First-principles data

Crystal & Symmetry & System & Functional & Remark & Total magnetic moment per atom [μB/atom] \\
\hline
Ag$_2$Co$_8$Ni & C2/m & on the lattice of Rh2Co8Ni & DFT-HSE06 & - & 1.48 \\
TiVO$_4$ & Pmmm & - & DFT-HSE06 & - & 0.17 \\
CuFePb & P4/nmm & on the lattice of CuFeSb & rVV10 & - & 0.72 \\
CaFe$_7$O$_{12}$ & Im$\bar{3}$ & - & DFT-r2SCAN & not the ground state & 1.25 \\